First-principles data

crystal	case	theory	remark	result
amorphous In-Zn oxide (In:Zn = 1:5)	O atom (bonded to 1 In and 3 Zn; 3.91 Å from the defect) at interstitial H (charge +1; as a hydroxyl; nearest metals Zn at 2.5 Å, Zn at 2.5 Å, Zn at 2.6 Å, Zn at 2.7 Å and Zn at 2.8 Å)	DFT (r2SCAN)	such values missed their lab check; a learned potential made the glass; includes a lasting rearrangement of the glass	electric quadrupole coupling constant C_Q of the O-17 nucleus 1.96 MHz; EFG asymmetry parameter η 0.78
otherwise Cl-covered Si(001)-2×1	reaction Br* + H* → HBr(g) (recombinative desorption) at the two atoms of one dimer (Si-Br and Si-H), 2.36 nm² cell	HSE06-D3(BJ)//r2SCAN+rVV10	its k-points omit Γ, so the gap may be too wide	computed band gap of the thin slab before the reaction step (surface states included) 2.29 eV; position of the slab's highest filled level on the vacuum scale prior to the reaction step -6.65 eV; position of the initial slab's lowest empty electronic state relative to E_vac -4.36 eV; computed thin-slab band gap including surface states after the reaction and removal of any gaseous product 1.55 eV; vacuum-referenced highest occupied level of the reacted slab once any volatile product has desorbed -6.30 eV; energy of the slab's lowest unoccupied state relative to the vacuum level after reaction and removal of any gas-phase product -4.75 eV
amorphous gallium zinc oxide with an atomic Ga:Zn ratio of 5:1	Ga atom (bonded to 5 O at 1.89 to 1.97 Å) (the higher in coupling of 2 such), defect-free, melt-quenched sample 1	LAK on r2SCAN geometries	such values missed their lab check; a learned potential made the glass	⁷¹Ga quadrupolar coupling constant C_Q 13.6 MHz
free-standing (-111) slab of monoclinic (P21/c) Hf0.5Zr0.5O2 with 5 cation layers	Hf and Zr ordered on alternate planes, bare 2×1 slab	PBEsol on r2SCAN+rVV10 geometries	not checked against measurements	surface energy σ (mean of both faces) 1.13 J/m²; E_rel (reference: bulk monoclinic P21/c) 309.5 meV per cation; magnitude of the vacuum-level offset between the two faces 0.00 eV